Simulation summary

pristine Ru(0001), full inhibitor layer of (dimethylamino)dimethyl(octyl)silane (bound by SiMe2(nOct)(NMe2) → SiC12H28N* + ½ H2), 1.57 nm² cell, 1.9 molecules per nm²; r2SCAN+rVV10 (remark: a molecule has in effect broken); work function 3.15 eV
pristine Mo(110), inhibitor layer of hexanethiol (bound by HexSH → C6H13S* + ½ H2), 1.54 nm² cell, 0.7 molecules per nm²; r2SCAN+rVV10; work function 3.95 eV